Simulation summary

[OFR2] W3Ag (Pm-3m), neutral W vacancy, 32-atom cell: DOS within ~0.4 eV of EF = 0.641 states/eV per atom